Simulation summary

crystal & space group & case & functional & traction (at a rigid opening of 2.2 Å) [GPa] \\
\hline
Fe & No. 229 & cleavage along a (110) plane decorated with H interstitials, 4.55 H atoms/nm² (1 per 4 primitive surface cells), charge-neutral supercell, cleaved between atomic layers 1.97 Å apart & DFT-PBEsol & 5.71 \\